DFT results

1. orthorhombic HfO2 (hafnium(IV) oxide) (No. 29), V(O)–Ti(Hf) pair, charge -2, spin 1, on the O site with 4 Hf at a mean 2.18 Å, about C1 symmetry, nucleus: Hf with 7 O at 2.05 to 2.23 Å, 3.5 Å from the atom with the most spin: PBEsol on HSE06 geometries (remark: hardly checked against measurements for such a metal; the electron may be partly the host's own; the isotropic part lacks core polarization) isotropic component of the ¹⁷⁷Hf hyperfine tensor 7.18 MHz, ¹⁷⁷Hf dipolar HFC A_dip (A∥ = A_iso + 2A_dip) -0.19 MHz